DFT results

r2SCAN run on GaHf3 (space group No. 63) finished: bare Drude plasma energy = 3.92 eV, minimum unscreened ħω_p over polarizations = 2.39 eV, lowest-energy plasmon = 17.10 eV, α_s (opaque sample) = 44 %, daylight transmittance of a 10 nm film = 22 %, bandwidth of hyperbolic dispersion = 0.00 eV
r2SCAN run on Sc5PS5 (space group No. 12) finished: bare Drude plasma energy = 3.74 eV, minimum unscreened ħω_p over polarizations = 3.17 eV, lowest-energy plasmon = 1.52 eV, optical transparency window width ΔE above the plasmon = 0.00 eV, α_s (opaque sample) = 64 %, daylight transmittance of a 10 nm film = 77 %
r2SCAN run on L21 GaZrCo2 finished: bare Drude plasma energy = 3.85 eV, lowest-energy plasmon = 15.83 eV, α_s (opaque sample) = 50 %, daylight transmittance of a 10 nm film = 24 %, average interband ε₂ between 800 and 2500 nm = 15
r2SCAN run on Al3Be8Tc (space group No. 156) finished: bare Drude plasma energy = 3.13 eV, minimum unscreened ħω_p over polarizations = 1.81 eV, lowest-energy plasmon = 19.59 eV, α_s (opaque sample) = 42 %, daylight transmittance of a 10 nm film = 16 %, bandwidth of hyperbolic dispersion = 0.00 eV
r2SCAN run on A15 NiV3 finished: bare Drude plasma energy = 2.52 eV, minimum unscreened ħω_p over polarizations = 2.41 eV, lowest-energy plasmon = 10.74 eV, localised surface plasmon Q factor (−ε_1/ε_2) for 633 nm light = 0.35, α_s (opaque sample) = 32 %, daylight transmittance of a 10 nm film = 13 %
r2SCAN run on TiV2Al4 (space group I4/mmm) finished: bare Drude plasma energy = 2.07 eV, lowest-energy plasmon = 17.24 eV, α_s (opaque sample) = 46 %, daylight transmittance of a 10 nm film = 28 %, bandwidth of hyperbolic dispersion = 0.00 eV, average interband ε₂ between 800 and 2500 nm = 41
r2SCAN run on Ti6BN3 (space group P21/m) finished: bare Drude plasma energy = 2.17 eV, minimum unscreened ħω_p over polarizations = 1.37 eV, lowest-energy plasmon = 15.91 eV, α_s (opaque sample) = 46 %, daylight transmittance of a 10 nm film = 26 %, bandwidth of hyperbolic dispersion = 0.00 eV
r2SCAN run on GaYLaSi (space group No. 38) finished: bare Drude plasma energy = 2.88 eV, minimum unscreened ħω_p over polarizations = 2.03 eV, lowest-energy plasmon = 13.22 eV, α_s (opaque sample) = 53 %, daylight transmittance of a 10 nm film = 27 %, bandwidth of hyperbolic dispersion = 0.00 eV
r2SCAN run on Sn3GaRh2Ca2 (space group No. 8) finished: bare Drude plasma energy = 4.27 eV, minimum unscreened ħω_p over polarizations = 3.68 eV, lowest-energy plasmon = 13.27 eV, localised surface plasmon Q factor (−ε_1/ε_2) for 633 nm light = 0.01, α_s (opaque sample) = 44 %, daylight transmittance of a 10 nm film = 34 %
r2SCAN run on InCo4Mn (space group No. 216) finished: bare Drude plasma energy = 5.84 eV, lowest-energy plasmon = 14.96 eV, localised surface plasmon Q factor (−ε_1/ε_2) for 633 nm light = 0.46, α_s (opaque sample) = 31 %, daylight transmittance of a 10 nm film = 28 %, average interband ε₂ between 800 and 2500 nm = 38
r2SCAN+rVV10 run on Bi2La4SbN2 (space group No. 12) finished: bare Drude plasma energy = 2.33 eV, minimum unscreened ħω_p over polarizations = 0.23 eV, lowest-energy plasmon = 12.18 eV, α_s (opaque sample) = 57 %, daylight transmittance of a 10 nm film = 42 %, bandwidth of hyperbolic dispersion = 0.54 eV
r2SCAN+rVV10 run on Bi4Au2Sr (space group No. 65) finished: bare Drude plasma energy = 4.62 eV, minimum unscreened ħω_p over polarizations = 3.56 eV, lowest-energy plasmon = 11.96 eV, localised surface plasmon Q factor (−ε_1/ε_2) for 633 nm light = 1.1, α_s (opaque sample) = 32 %, daylight transmittance of a 10 nm film = 36 %
r2SCAN+rVV10 run on CaLa2SbN (space group P4/mmm) finished: bare Drude plasma energy = 4.40 eV, minimum unscreened ħω_p over polarizations = 4.31 eV, lowest-energy plasmon = 1.95 eV, optical transparency window width ΔE above the plasmon = 0.00 eV, α_s (opaque sample) = 52 %, daylight transmittance of a 10 nm film = 77 %
r2SCAN run on Ba2Ir2Ga (space group C2/c) finished: bare Drude plasma energy = 2.59 eV, minimum unscreened ħω_p over polarizations = 2.07 eV, lowest-energy plasmon = 11.19 eV, α_s (opaque sample) = 52 %, daylight transmittance of a 10 nm film = 26 %, bandwidth of hyperbolic dispersion = 0.00 eV
r2SCAN run on Ti2Ni-type PdMg2 finished: bare Drude plasma energy = 4.45 eV, localised surface plasmon Q factor (−ε_1/ε_2) for 633 nm light = 1.2, α_s (opaque sample) = 24 %, daylight transmittance of a 10 nm film = 36 %, average interband ε₂ between 800 and 2500 nm = 40
r2SCAN run on Sn4AlPt3La2 (space group No. 115) finished: bare Drude plasma energy = 4.26 eV, minimum unscreened ħω_p over polarizations = 2.90 eV, lowest-energy plasmon = 13.26 eV, α_s (opaque sample) = 46 %, daylight transmittance of a 10 nm film = 25 %, bandwidth of hyperbolic dispersion = 0.00 eV